Calculated properties

Formula & Space group & Case & Functional & Result \\
\hline
LuYO₃ & No. 148 & - & HSE06 & lattice constant a 5.706 Å; lattice constant c 14.99 Å; density 7.349 g/cm³; mean distance to the nearest neighbour 2.202 Å; shortest distance between two atoms 2.196 Å \\
Ti4Cu2O & Fd-3m & Hf substituting for Ti (6-fold site), 1 in 16 & r2SCAN & lattice constant a 11.45 Å; mean distance from the doped site to its 6 nearest neighbours 2.549 Å; change in volume per atom 1.530 % \\
AgAlS2 & P3m1 & Co substituting for Ag, 25% Co & HSE06 & lattice constant a 3.511 Å; lattice constant c 6.746 Å; mean distance from the doped site to its 4 nearest neighbours 2.493 Å; change in volume per atom -2.099 % \\
chalcopyrite ZnSnAs2 & I-42d & Hf substituting for Sn, 1 in 8 & r2SCAN & lattice constant a 5.869 Å; lattice constant c 11.74 Å; mean distance from the doped site to its 4 nearest neighbours 2.588 Å; change in volume per atom -0.052 % \\
rock-salt tin telluride & - & Mg atom occupying a Sn lattice site (Mg_Sn), 1 in 16 & r2SCAN & lattice constant a 6.348 Å; mean distance from the doped site to its 6 nearest neighbours 3.068 Å; change in volume per atom -1.058 % \\
scheelite-type barium tungstate & - & Ir atom occupying a W lattice site (Ir_W), 1 in 4 & r2SCAN & lattice constant a 5.652 Å; lattice constant c 12.72 Å; mean distance from the doped site to its 4 nearest neighbours 1.817 Å; change in volume per atom 0.419 % \\
ordered In₀.₅Al₀.₅P & No. 115 & Pb atom occupying an In lattice site (Pb_In), 25% Pb & r2SCAN & lattice constant a 4.034 Å; lattice constant c 5.770 Å; mean distance from the doped site to its 4 nearest neighbours 2.670 Å; change in volume per atom 2.449 % \\
HgKC₂N₂I & No. 63 & Ga atom occupying a Hg lattice site (Ga_Hg), 1 in 6 & r2SCAN & lattice constant a 4.449 Å; lattice constant b 15.89 Å; lattice constant c 9.831 Å; mean distance from the doped site to its 2 nearest neighbours 1.988 Å; change in volume per atom -0.484 % \\